Simulation summary

compound & case & functional & remark & result \\
\hline
4H-SiC (P63mc) with B on 2.78% of the Si sites (1.3×10²¹ cm⁻³) & periodic array of neutral dopants, site beside 4 C (hexagonal), at the undoped r2SCAN lattice, site symmetry 3m, no spin-orbit coupling & r2SCAN & not checked against measurements; another form is close in energy, and other methods may prefer it & dopant scattering potential for holes (rms matrix element times cell volume, between states 0.79 Å⁻¹ apart and 0.27 eV from the band edge) 55 eV Å³ \\
m-Hf$_{0.5}$Zr$_{0.5}$O$_{2}$ (-101) slab in vacuum (P21/c, 6 cation layers) & Hf and Zr ordered on alternating planes, unpassivated & PBEsol on r²SCAN+rVV10 geometries & not checked against measurements & surface energy (mean of both faces) 1.4 J/m2; energy relative to the bulk monoclinic (P21/c) phase 494.3 meV per cation; magnitude of the difference between its faces' vacuum levels 0.00 eV \\
CHCC* fragmentation step giving CH* + C2* on a CoSi$_{2}$(110) slab with an Co/Si mixed termination & - & RPBE//rev-vdW-DF2 & - & activation barrier from the adsorbed reactant 1.61 eV \\
pristine (001) facet of monoclinic-phase HfO$_{2}$ & ordered monolayer of the phosphonic acid C6H7O3P (R-PO(OH)2 → RPO3H* + H*, R = phenyl, H* on a surface anion) & optB88-vdW on rev-vdW-DF2 geometries & this kind of calculation missed its lab check; at one density or more, includes a rearrangement of the surface; at one density or more, protons moved, so the layer isn't quite the equation's product & packing density with the lowest energy per molecule (out of 2.53 and 3.79) 2.53 molecules/nm² \\
CH$_{3}$N(CH$_{3}$)CH$_{2}$CH(CH$_{2}$)O(ads) on Al-terminated CuAl$_{2}$(001), θ phase & - & rev-vdW-DF2 & the surface itself rearranges & shortest bond from adsorbate C to surface Al 2.02 Å; shortest bond from adsorbate O to surface Al 1.91 Å; shortest bond from adsorbate N to surface Al 2.17 Å; C-C bond length within the adsorbate 1.52 Å; C-O bond length within the adsorbate 1.47 Å; longest C-N bond length within the adsorbate 1.49 Å \\
substitutional F on the O site in amorphous In-Ga-O (In:Ga = 1:2) & original O-site coordination: 1 Ga + 2 In at 1.83, 2.06 and 2.15 Å, respectively & HSE06 (relaxed in HSE06) & a learned potential made the glass; not checked against measurements; one site in one model & transition level below conduction band (+1/-1) 0.02 eV \\
aqueous half-reaction [Pt(OH)6]²⁻ + 2 H⁺ + 2 e⁻ ⇌ [Pt(OH)4]²⁻ + 2 H2O & - & ωB97M-V/SMD//B3LYP-D4 with 12 explicit outer waters & the method's mean absolute error on like measurements is 0.19 V & standard reduction potential vs SHE 0.75 V \\
surface reaction MoO$_{2}$(NH$_{3}$)Br(ads) → MoO$_{2}$(HBr)(NH$_{2}$)(ads) on Mo/N-terminated β-Mo$_{2}$N(001) & - & optB88-vdW//rev-vdW-DF2 & this method puts whole depositions too far uphill & reaction energy (each species adsorbed separately) 1.40 eV \\
gaseous CoCp(CO)(NMe3) & - & PBE0-D3(BJ) & a ground state's spin is unsure & dipole moment 4.35 D; HOMO energy -4.87 eV; theoretical HOMO-LUMO gap 4.13 eV; zero-point energy 562.0 kJ/mol; standard entropy at 298 K 502 J/(mol K); harmonic wavenumber of the strongest infrared band 2070 cm-1 \\
the reaction Al(N(CH3)2)(CH3)2* → Al(CH3)2* + N(CH3)2* on Al-terminated Al3Ti(110) & - & r²SCAN+rVV10//rev-vdW-DF2 & the same calculation in rev-vdW-DF2 missed its lab check; only an estimate, as no saddle converged; further bonds break past the saddle & activation barrier from the adsorbed reactant 0.76 eV; energy of the transition state relative to the gas-phase reactant -1.14 eV \\
H-transfer step from adsorbed CH$_{3}$C(CH)CHC(CH$_{3}$)CH$_{2}$O to the Ru(10-11) surface, CH$_{3}$C(CH)CHC(CH$_{3}$)CH$_{2}$O* → CH$_{3}$C(C)CHC(CH$_{3}$)CH$_{2}$O* + H* & - & RPBE//rev-vdW-DF2 & not checked against measurements & reaction energy (each species adsorbed separately) -0.45 eV \\
ZnO & V$_\text{Zn}$–N$_\text{O}$ complex, charge +1, spin 1, about C1 symmetry, nucleus: Zn with 3 O at 1.92 to 1.94 Å and 1 N at 2.16 Å, 2.16 Å from the atom with the most spin & PBEsol on HSE06 geometries & - & quadrupole coupling eQVzz/h of ⁶⁷Zn 30.5 MHz; net spin on the atom (in its Voronoi cell) 0.066 electrons \\
Pt (111), bare & reaction Mo(NtBu)2(NMe2)2 → C12H29MoN4* + H* (by C-H scission; Mo(NtBu)2(NMe2)2 = bis(tert-butylimido)bis(dimethylamido)molybdenum), A = 1.07 nm², P = 10 Pa & transition-state theory on rev-vdW-DF2//r²SCAN+rVV10 & this method missed its lab check on sticking probabilities; its electronic state is in doubt; with estimated vibrations & Arrhenius activation energy of the reaction from the adsorbed state (250 °C) 0.60 eV; log10 of the rate constant of the reaction from the adsorbed state in s⁻¹ (250 °C) 7.3; log10 of the reverse rate constant in s⁻¹ (250 °C) 2.2; log10 of the reaction probability per collision (250 °C) 0.0 \\
amorphous In-Ga-Zn oxide (In:Ga:Zn = 3:1:2) & Zn atom (bonded to 5 O at 1.91 to 2.31 Å), defect-free, quenched sample 1 & r²SCAN with semicore states & such values missed their lab check; a learned potential made the glass; the sign means little, as η is near 1 & quadrupole coupling C_Q of ⁶⁷Zn -15.1 MHz \\
reaction Ti(N(CH3)2)4* → Ti(N(CH3)2)3* + N(CH3)2* on Si-terminated C54-TiSi2(111) precovered with 8.8 Cl per nm² & surface cell area 1.82 nm² & harmonic transition-state theory on r²SCAN+rVV10//rev-vdW-DF2 & the same calculation in rev-vdW-DF2 missed its lab check on clean surfaces' barriers; the surface itself rearranges; an adsorbed state may be short-lived; only a state on top of the layer, and a chemisorbed one may have been missed; the layer rearranges into a higher form than its reference, and a lower one may exist; may include a further rebuilding of the surface; only an estimate, as no saddle converged; may be too fast, as any rise to the separated fragments isn't counted & log10 of the forward rate constant in s⁻¹ (200 °C) 6.0; log10 of the forward rate constant in s⁻¹ (300 °C) 6.5; log10 of the forward rate constant in s⁻¹ (400 °C) 6.8 \\
organosilicate glass (SiCOH) with CH3/Si = 1 (Si$_{22}$C$_{22}$O$_{33}$H$_{66}$ model) & reaction Si-O + H2 → Si-H + H-O of one molecule with one Si-O bond, at a typical Si–O–Si linkage of 133°, breaking bond 1.63 Å, target Si bonded to 3 O and 1 C, leaving O to 2 Si & transition-state theory on r²SCAN+rVV10 & not checked against measurements; the glass is a bond-switching model; may be several orders of magnitude too high; no tunnelling or back reaction & log10 of the rate constant in s⁻¹ (once the molecule is beside the bond, 25 °C) -31.4; log10 of the rate per bond in s⁻¹ (in equilibrium with the gas at 1 bar, 25 °C) -39.2 \\
non-crystalline In-Ga oxide of metal composition In:Ga = 3:1 & O atom (bonded to 4 In at 2.12 to 2.28 Å), defect-free quenched configuration #1 & LAK on r²SCAN geometries & such values missed their lab check; a learned potential made the glass & quadrupole coupling C_Q of ¹⁷O -2.06 MHz \\
La-substituted GaN in the layered hexagonal phase, kept flat, with La at 33.3% cation-site occupancy & Ga$_{32}$La$_{16}$N$_{48}$ SQS supercell, one configuration, coherent with wurtzite (0001) at +3% biaxial strain & HSE06 on r²SCAN+rVV10 geometries & not checked against measurements & highest filled level relative to the wurtzite film's (aligned at the anions) 0.20 eV; lowest empty level relative to the wurtzite film's (aligned at the anions) 0.06 eV \\
AlN in the NaCl (B1) structure containing 33.3% magnesium and 16.7% vanadium on the metal sites & zero pressure, one Al$_{24}$Mg$_{16}$V$_{8}$N$_{48}$ SQS & LDA & the same calculation in HSE06 missed its lab check & theoretical band gap (counting any defect levels) 0.7 eV \\
ring opening of adsorbed cyclo[CCH(O)CCHCHCH] to CCHCHCHCCHO* on Mo(111) & - & harmonic transition-state theory on optB88-vdW//rev-vdW-DF2 & the same calculation in rev-vdW-DF2 missed its lab check on barriers & log10 of the forward rate constant in s⁻¹ (200 °C) 4.9; log10 of the forward rate constant in s⁻¹ (300 °C) 6.5; log10 of the forward rate constant in s⁻¹ (400 °C) 7.5; log10 of the backward rate constant in s⁻¹ (300 °C) 2.1 \\
Ru(C$_{2}$H$_{4}$NO$_{2}$)(OH)(H$_{2}$O)$_{3}$⁺ (aq) & octahedral, doublet, ligand bound by 1 amine N and 1 carboxyl O; ligand, in any protonation state: glycinate & B3LYP-D4/C-PCM with 12 explicit outer waters & - & mean bond length from Ru to the ligand's carboxyl O 2.024 Å; mean bond length from Ru to the ligand's amine N 2.078 Å; mean bond length from Ru to hydroxide 1.961 Å; mean bond length from Ru to water 2.119 Å; number of hydrogen bonds donated to the outer waters 7; number of hydrogen bonds accepted from the outer waters 4 \\
an N dangling bond (backed by three Ga) near the interface of Si3N4 on the polar faces of GaN & 0.9 Å into the GaN from interface 2, the N face, (000-1), of GaN against Si3N4, total charge 0, reaction: N• + H2 → N-H + H & HSE06 & one path at one site in one model; the released atom ends up bonded, not free; an end point may not be fully relaxed; the path dips below its end; not checked against measurements & energy of the final state relative to the neutral dangling bond alone and H2 in the gas -0.52 eV \\
aqueous cleavage of the Si-Si bond of Si(SiH3)(NH2)(OH)-SiH3 (a cluster model of silicon with nitrogen) by OH⁻ & 3 extra explicit H2O, [etchant] = 1 M, associative pathway & LC-ωPBE-D3(BJ)/SMD//B3LYP-D4 & this method missed its lab check & Gibbs energy of the product complex relative to the separated reactants (25 °C) -95.4 kJ/mol \\
an O vacancy in amorphous InGaZnO4 of low density (5.53 g/cm³) & 168-atom sample no. 7 & r2SCAN & a learned potential made the glass; not checked against measurements & long-range migration barrier from the deepest site (charge +2) 1.67 eV \\